| crystal | symmetry | system | measured | theory | remark | result |
|---|---|---|---|---|---|---|
| monoclinic BaZnAs2O7 | P2_1/c, no. 14 | - | - | r2SCAN | - | incompressibility 59 GPa |
| monoclinic CrNbSe5 | P2_1/m, no. 11 | - | - | r2SCAN+rVV10 | the magnetic order is undecided | magnetic moment 0.4 μB/atom |
| tetragonal TmAgTe2 | - | (001) facet | - | r2SCAN | - | E_ad (intact H2, r2SCAN) -0.16 eV |
| rhombohedral CaPtF6 | R-3, no. 148 | - | density 4.86 g/cm³ (LiSbF6 type, powder) | r2SCAN+rVV10 | - | D_calc 5.21 g/cc; decomposition energy (negative if stable) -84 meV/atom; atomisation energy per atom 4.31 eV per atom |
| L12 MgPt3 | - | - | - | r2SCAN | - | elastic shear modulus 86 GPa; E 226 GPa |
| monoclinic Sr7Mn4O15 | P2_1/c, no. 14 | - | - | r2SCAN+U | - | Wulff shape elongation 1.05; flatness of the equilibrium crystal shape 1.149; dominant facet family's share of the equilibrium crystal shape (ECS) area 24 %; mean specific surface energy of the Wulff polyhedron 1.18 J/m²; formation energy ΔE_f for a 5 nm crystallite -2.584 eV per atom |
| hexagonal AlB2 | P6/mmm, no. 191 | (0001) facet | - | PBEsol | - | E_vac − E_F 4.8 eV |
| cubic NiCu3 | Pm-3m, no. 221 | (111) facet | - | r2SCAN | on (111), nearest to Ni | DFT-r2SCAN reaction barrier for H2O dissociation from the adsorbed molecular precursor 0.92 eV; E_a(H2O(g) dissociative adsorption, r2SCAN) 0.48 eV; final-state energy for H2O dissociation onto adjacent sites (r2SCAN) -0.57 eV; r2SCAN transition-state energy for H2O dissociation 0.478 eV |